DFT (r2SCAN) run on Zn2Cr3AlSe8 (space group R-3m), neutral Se vacancy defect (v_Se) (next to 1 Al, 2 Cr and 1 Zn), 28-atom cell finished: net spin moment of the cell = 19.93 μB, largest spin moment on one atom = 3.450 μB
DFT (r2SCAN) run on Ba3Zr2TiO9 (space group P-3m1), neutral O vacancy (next to 2 Zr), 30-atom cell (remark: doubtful: the moment doesn't fit the electron count, so bands are partly filled on this k-mesh) finished: net spin moment of the cell = 1.576 μB, largest spin moment on one atom = 0.210 μB